DFT results

compound  symmetry  functional  remark  formation energy [eV/atom]  measured
NbSiC2  R3m  PBEsol  -  0.12  -
SrGaSi  I4_1md  OFR2  doubtful: it includes the strain energy of another functional's geometry  -0.49  -
ZrTiTa2Si2  P4mm  vdW-DF-cx  doubtful: it includes the strain energy of another functional's geometry  -0.62  -
Zn2SnTe3Se  Cm  PBEsol  -  -0.30  -
Sc2TaNbO8  P-1  SevenNet-0+D3(BJ) (machine-learned potential)  -  -3.15  -
Li2CdSiSe4  I-4  HSE06  -  -0.95  -
Ba2YAgO4  P4/mmm  r2SCAN  -  -2.67  -
Cu2CdGeSe2Te2  C2  optB86b-vdW  doubtful: it includes the strain energy of another functional's geometry  -0.20  -
Pb7S5Se2  R-3m  PET-OMAD-S (machine-learned potential)  -  -0.54  -
BaLaCuS4  I4mm  HSE06  -  -1.49  -
calcium ferrite-type CaAl2O4  -  SevenNet-0 (machine-learned potential)  -  -3.04  CaAl2O4 (orthorhombic): formation enthalpy = -2326 kJ/mol
Ba2HfOS3  Immm  optB88-vdW  -  -2.67  -
ScZrIr2  P4/mmm  r2SCAN  -  -1.01  -
Ti3NbGa2N2  P3m1  BEEF-vdW  -  -1.04  -
AgLaCuGa2  I-4m2  SOGGA11  -  -0.43  -
Pb2Sn2Se2TeS  Pmm2  SCAN  -  -0.40  -
silver indium ditelluride  P3m1  r2SCAN  -  -0.30  AgInTe2 (I-42d): formation enthalpy = -123 kJ/mol
BaCdGa  P6_3/mmc  r²SCAN+SOC  -  -0.39  -
LiZn2AlO4  I-42m  PBEsol  -  -2.13  -
RuCu3Ni2  P3m1  rMS-RPBEl  -  0.16  -
TiSiC2  P6_3mc  PBEsol  -  -0.10  -
Mg4CuTl  I422  LDA  doubtful: it includes the strain energy of another functional's geometry  -0.02  -
CrFe4Pd  F-43m  rVV10  doubtful  0.06  -
BaCaC2O6  P2_1/m  r²SCAN+rVV10  -  -2.51  -